Computed values

When VAlCl₄I₂ (C2/m, monoclinic) is calculated with CAM-B3LYP, the magnetic moment is 0.25 μB per atom.

We ran r2SCAN+D3(BJ) on Ti5S4Se6 (C2/m) (C2/m order with 23% unlike pairs) and found that its DOS within ~0.4 eV of EF is 0.266 states/eV per atom and its total energy with respect to the C2/m configuration with 53% unlike-atom pairs is 1.945 meV/atom.

When the magnesium manganese mercury telluride MgMn₂Hg₂Te₅ (Cm, monoclinic) (non-spin-polarized) is calculated with DFT-PBEsol, the average volume per atom is 29.0 Å³/atom.

We ran r2SCAN+rVV10 on MgScZn intermetallic (P4/nmm, tetragonal) and found that its formation energy per atom is -0.17 eV per atom.

When C6Cl4O2 (P21/c) (-0.75% biaxial strain in the (001) plane) is calculated with GAM (remark: doubtful), the conduction-band effective mass is 4.90 mₑ.

When a sheet of ZrS2 is calculated with DFT-PBEsol, the electron affinity χ is 5.35 eV.

We ran RPA@r2SCAN on RuNi3 (Pm-3m) and found that its formation energy per atom is 0.19 eV per atom.

When SnSi₃CGe₃ (P3m1, trigonal) is calculated with DFT-r2SCAN, the formation energy per atom is 0.21 eV per atom.

When GdBa₂SbO₆ (Fm3̄m, cubic) is calculated with PBEsol+SOC, the maximum spin magnetic moment on a single atom is 6.716 μ_B and the maximum absolute site-resolved orbital moment m_orb is 0.016 μ_B.

We ran rev-vdW-DF2 on the manganese ruthenium chloride MnRuCl₆ (C2/m, monoclinic) (lattice parameters set to MnRuBr₆ values) and found that its DOS within ~0.2 eV of EF is 0.663 states/eV per atom, its DOS spin polarization near EF is -21.51 % and its maximum spin magnetic moment on a single atom is 4.142 μ_B.

When CoNi₅ intermetallic (C2/m, monoclinic) is calculated with MACE-MPA-0 (machine-learned potential), the average volume per atom is 10.9 Å³/atom.

When LiAs₃O₈ (C2/m, monoclinic) ((001)-plane biaxial strain: -1.5%) is calculated with DFT-r2SCAN, the unit-cell edge length a is 7.780 angstrom, the b-axis length is 5.206 angstrom, the length of lattice vector c is 6.693 angstrom, the density is 4.413 g/cm^3, the average nearest-neighbor distance is 1.715 angstrom and the shortest O–neighbor distance in the first coordination shell is 1.621 angstrom.